Nb on Ta's site in amorphous Ru37Ta37N26, mean over sites by DFT-r2SCAN (remark: not checked against measurements; a learned potential made the glass; only 2 sites gave a value) → substitution energy (against bulk Nb and bulk Ta) 0.05 eV
amorphous oxide of Ga and Zn in the atomic ratio 1:1, Zn atom (bonded to 4 O; 2.66 Å from the defect) at interstitial H (charge -1; as a hydroxyl; nearest metals Ga at 2.3 Å, Zn at 2.4 Å, Zn at 2.6 Å, Zn at 2.7 Å and Zn at 2.9 Å) by HSE06 on r²SCAN geometries (remark: such values missed their lab check; a learned potential made the glass; metals trap two of the electrons) → quadrupole coupling C_Q of ⁶⁷Zn 31.5 MHz
amorphous In-Ga-Zn oxide (In:Ga:Zn = 3:2:1), O atom (bonded to 1 In, 2 Ga and 1 Zn; 2.46 Å from the defect) at an O vacancy holding one H (charge -1; as H on metal; the missing O was bonded to 2 In, 1 Ga and 1 Zn; nearest metals Ga at 1.9 Å, Zn at 2.1 Å, In at 2.2 Å, In at 2.4 Å and In at 3.6 Å) by DFT-r2SCAN (remark: such values missed their lab check; a learned potential made the glass; it may ionize in a larger cell; metals trap two of the electrons, and in HSE06 such forms are almost never as stable as charge +1) → quadrupole coupling C_Q of ¹⁷O -2.25 MHz, field-gradient asymmetry η 0.78
orthorhombic Sb2Se3 (space group Pnma), interstitial Pt by DFT-HSE06 (remark: a lower state may be missing; spin-orbit coupling matters here, and is left out; less sure for a partly filled d or f shell; this method missed its lab check) → transition level above valence band (+4/0) 0.57 eV, transition level below conduction band (+4/0) 0.88 eV, transition level above valence band (0/-2) 1.02 eV, transition level below conduction band (0/-2) 0.42 eV
a-In–Ga–Zn–O with cation ratio In:Ga:Zn = 3:1:1, In atom (neighbours O at 2.10, 2.10, 2.12, 2.22 and 2.26 Å; nearest metal Zn at 3.04 Å; 5.07 Å from the defect) at an O vacancy with one H 2.9 Å away (charge 0; as H on metal; the missing O was bonded to 2 In, 1 Ga and 1 Zn; the metals nearest to the vacant site are Ga at 1.6 Å, In at 2.2 Å, In at 2.3 Å, Zn at 2.4 Å and Ga at 3.2 Å) by HSE06 on r²SCAN geometries (remark: not checked against measurements; a learned potential made the glass; the structure isn't a minimum in HSE06; it may ionize in a larger cell; this method's Ga and In couplings were 30 to 70% too small in two measured radicals; the isotropic part lacks core polarization; this form is never the stable one in HSE06) → isotropic ¹¹⁵In hyperfine coupling 44.2 MHz, principal ¹¹⁵In hyperfine value (smallest in size) 43.6 MHz, principal ¹¹⁵In hyperfine value (middle in size) 43.7 MHz, principal ¹¹⁵In hyperfine value (largest in size) 45.3 MHz
polar orthorhombic (Pca21) Hf0.5Zr0.5O2 with Ba on 6.25% of the cation sites and compensating vacancies on 3.12% of the O sites, clamped to the polar phase's (001) plane at 0% biaxial strain, in its own lowest orientation, one quasi-random Hf15Zr15Ba2O62 cell by r²SCAN+rVV10 → mean Bader charge of Ba 1.53 e, mean Bader charge of Hf 2.72 e, mean Bader charge of Zr 2.67 e, mean Bader charge of O -1.35 e
amorphous Al2O3 with 7.2 F per nm², N atom (bonded to 2 C and Si, and to Al of the surface; N-C 1.49 Å, N-Si 1.79 Å, N-surface Al 2.22 Å) of intact adsorbed SiMe2(NMe2)2, coverage 0.90 per nm² by r²SCAN ΔSCF on r²SCAN+rVV10 geometries (remark: not checked against measurements; one small patch, and a learned potential made the glass; the surface is metastable, as it has a lower form) → core-level N 1s binding-energy shift (relative to N bonded to 2 C and Si in gaseous SiMe2(NMe2)2) 2.62 eV, initial-state part of the N 1s shift (relative to N bonded to 2 C and Si in gaseous SiMe2(NMe2)2) 3.49 eV, final-state (screening) part of the N 1s shift (relative to N bonded to 2 C and Si in gaseous SiMe2(NMe2)2) -0.87 eV
α-cristobalite SiO2(101) surface with 4.9 single silanol groups/nm², reaction O-WF5* + MeNH2 → O-WF4(NHMe)* + HF (co-reactant's ligand exchange; following O-H* + WF6 → O-WF5* + HF; the grafted W is bonded to one O of the surface), A_cell = 1.63 nm² by HSE06-D3(BJ)//r²SCAN+rVV10 with a ωB97M-V cluster correction (remark: r2SCAN+rVV10 missed its lab check on barriers; a higher saddle may lie on the way) → activation barrier (largest rise from a minimum to a saddle) 0.96 eV, transition-state energy (relative to the separated reactants) -0.05 eV, reverse barrier (from an intermediate) 0.88 eV, overall barrier (largest rise from any state to a later one, desorption included) 1.00 eV
ZnInGaO4 (space group R3m), Br on O's site, ordered model, (1 Ga + 3 Zn)-coordinated O site, charge +1, no free-carrier scattering, 1e20 defects/cm³ by HSE06 (partly with r²SCAN force constants) + T-matrix and Boltzmann transport (remark: the same calculation in r2SCAN missed its lab check on dopants that give free carriers; the defect's scattering is probably a little low; the real, disordered material conducts heat much less well) → lattice thermal conductivity at 300 K (perpendicular to c) 20.7 W/(m K), lattice thermal conductivity at 300 K (along c) 14.8 W/(m K)
the first intermediate in the aqueous cleavage of the Si-O bond of SiF3-OSi(OH)3 (a cluster model of SiO2) by water (helped by F⁻), 3 further explicit waters, etchant at 1 mol/L, associative path; at this point: adduct by B3LYP-D4/C-PCM → Si-O distance (bond to the leaving group) 1.658 Å
a-In–Ga–Zn–O with cation ratio In:Ga:Zn = 2:1:2, O atom (bonded to 1 Ga and 3 Zn; 2.62 Å from the defect) at an O vacancy (charge +2; the missing O was bonded to 1 In and 3 Zn; nearest metals Zn at 1.9 Å, Zn at 2.4 Å, Zn at 2.4 Å, In at 2.6 Å and Zn at 3.1 Å) by HSE06 on r²SCAN geometries (remark: such values missed their lab check; a learned potential made the glass) → quadrupole coupling C_Q of ¹⁷O 3.20 MHz
AuAl2 (space group Fm-3m), free-standing 0.83 nm diameter [100] nanowire, 18 atoms per repeat, as Al12Au6, 300 K, current along the wire by PBEsol + non-self-consistent spin-orbit coupling on rescaled r²SCAN geometries (remark: not checked against measurements) → ballistic conductance 3.29 G₀, ballistic conductance per cross-sectional area 0.472 ×10¹⁵ S/m², ratio to the bulk's ballistic conductance per area 0.713, ratio to the bulk's conductivity (at the same constant relaxation time) 0.368